Calculated properties

compound & symmetry & system & theory & result & observed \\
\hline
BaTe$_2$O$_6$ & Cmcm, #63 & - & PBEsol & ρ 6.15 g cm⁻³; energy above the convex hull of competing phases -5 meV atom⁻¹ & - \\
Ag2S3 & Fdd2 & - & r²SCAN+rVV10 & ρ 4.63 g cm⁻³; energy above the convex hull of competing phases 114 meV atom⁻¹; cohesive energy per atom 3.08 eV atom⁻¹ & - \\
GaCd$_2$CuSe$_4$ & I-42m, #121 & - & r²SCAN & ρ 5.56 g cm⁻³; energy above the convex hull of competing phases 22 meV atom⁻¹; cohesive energy per atom 3.02 eV atom⁻¹ & - \\
Cu$_{72}$Si$_{23}$Sb & P-6m2, #187 & without spin polarization & r²SCAN & ρ 7.86 g cm⁻³; cohesive energy per atom 4.11 eV atom⁻¹; density of states at the Fermi energy 0.266 per eV per atom & - \\
AlGaTe$_3$ & Cc, #9 & - & r²SCAN & ρ 4.93 g cm⁻³; energy above the convex hull of competing phases 7 meV atom⁻¹; cohesive energy per atom 3.12 eV atom⁻¹ & - \\
GeAsSe & Pnna, #52 & - & r²SCAN+rVV10 & ρ 4.88 g cm⁻³; energy above the convex hull of competing phases -23 meV atom⁻¹; cohesive energy per atom 3.48 eV atom⁻¹ & density = 5.03 g/cm³ (X-ray density, X-ray diffraction) \\
IrBa$_2$O$_5$ & Pnma, #62 & - & r²SCAN & ρ 7.53 g cm⁻³; energy above the convex hull of competing phases -19 meV atom⁻¹; cohesive energy per atom 5.24 eV atom⁻¹ & - \\
Hf$_4$ScN$_5$ & I4/m, #87 & - & r²SCAN & ρ 11.95 g cm⁻³; energy above the convex hull of competing phases 10 meV atom⁻¹; cohesive energy per atom 7.33 eV atom⁻¹; density of states at the Fermi energy 0.27 per eV per atom & - \\
V5Ga2B2C & R-3m & - & r²SCAN & ρ 6.10 g cm⁻³; cohesive energy per atom 5.40 eV atom⁻¹; density of states at the Fermi energy 0.471 per eV per atom & - \\
antimony arsenide & R3m, #160 & - & r²SCAN+D4 & ρ 6.30 g cm⁻³; energy above the convex hull of competing phases -8 meV atom⁻¹; density of states at the Fermi energy 0.09 per eV per atom & SbAs (hexagonal, R-3m): density = 6 g/cm³ (298 K) \\
Al$_7$CuSr$_2$ & P4mm, #99 & - & r²SCAN+rVV10 & ρ 3.40 g cm⁻³; energy above the convex hull of competing phases 7 meV atom⁻¹; cohesive energy per atom 3.71 eV atom⁻¹; density of states at the Fermi energy 0.27 per eV per atom & - \\
NiK$_2$As$_2$ & Cmcm, #63 & - & r²SCAN & ρ 3.62 g cm⁻³; energy above the convex hull of competing phases -26 meV atom⁻¹; cohesive energy per atom 2.95 eV atom⁻¹ & - \\